Compound, Symmetry, Method, Remark, Result
SrCr2O4, Pmmn, r²SCAN+U shifted to the HSE06 gap, -, direct absorption onset at α = 1 μm⁻¹ 4.98 eV; calculated optical absorption onset relative to Eg 0.42 eV; direct absorption onset at α = 10 μm⁻¹ 5.21 eV; α_direct at λ = 589 nm 0.00 per μm; ideal solar cell efficiency for a 0.5 μm thick absorber with direct absorption only 0.0 %
AuSc3, No. 62, DFT-r2SCAN, -, formation energy -0.51 eV per atom
InNa2RbBr6, No. 146, r²SCAN+rVV10, -, distance to the convex hull 47 meV per atom; crystal binding energy relative to isolated atoms 2.96 eV per atom; crystal density 3.77 g/cm³
Ni2Nb3Si, No. 227, DFT-r2SCAN, "metallic, and in good metals electrons carry most of the heat", electronic heat conductivity λe at 300 K by the Wiedemann–Franz–Lorenz law 3.0 W m-1 K-1; B/G 3.10; speed of longitudinal sound waves 5.92 km/s; vt 2.81 km/s; vm 3.16 km/s; Debye temp. 386 K; minimum lattice thermal conductivity κ_min 1.1 W m-1 K-1
Np2NaCs3Te6, No. 12, r²SCAN+rVV10, -, average partial charge on cesium by Bader partitioning 0.76 e; average partial charge on sodium by Bader partitioning 0.86 e; average partial charge on neptunium by Bader partitioning 1.74 e; average partial charge on tellurium by Bader partitioning -1.10 e
InNi16La2, No. 160, DFT-r2SCAN, -, formation energy -0.13 eV per atom
CsCl-type RhMn, -, DFT-r2SCAN, -, average partial charge on manganese by Bader partitioning 0.82 e; average partial charge on rhodium by Bader partitioning -0.82 e
V4MnS8, No. 194, DFT-r2SCAN, -, Curie-Weiss temperature θCW -23 K
CuSF, No. 2, DFT-HSE06, -, calculated smallest direct gap 0.83 eV
C24H28O11S2, C2, r²SCAN+rVV10, -, electron effective mass along [010] 2.4 m_0
Ir5Ni3Fe2, No. 12, DFT-r2SCAN, -, modulus of elasticity in shear 135 GPa; E-modulus 348 GPa; Poisson's coefficient ν 0.29; crystal density 16.2 g/cm³; bulk modulus B 272 GPa; AU 0.56
BiAu4, No. 74, DFT-r2SCAN, -, Au-5d N(EF) per eV per Au atom 0.069; Bi-6s N(EF) per eV per Bi atom 0.030; Bi-6p N(EF) per eV per Bi atom 0.45